First-principles data

monoclinic ordered Hf0.5Zr0.5O2 (space group Pc), aluminum-tantalum pair (AlZr–TaHf), an ordered alloy / PBE0 (remark: some electrons of Al_Zr–Ta_Hf(-3) may be the host's own) / (2−/3−) defect level above the top of the valence band: 5.61 eV
monoclinic Gd2GeO5(100) surface (space group P2_1/c), outermost layer 2 O, subsurface Gd / r2SCAN / shift of the outer O atoms toward the vacuum, relative to the slab midplane: -0.03 Å
rhombohedral CdGa4P4S (space group R3m), indium substituting for cadmium (InCd) / r2SCAN with HSE06 band edges (remark: further charges may be stable) / (+/−) defect level above the top of the valence band: 1.98 eV / (+/−) defect level below the bottom of the conduction band: 0.38 eV
tetragonal ordered Hf0.2Zr0.8Zn(001) surface (space group P4/mmm), outermost layer Zn, subsurface Zr, Zn, Zr, Zn and Hf / r2SCAN / workfunction: 4.2 eV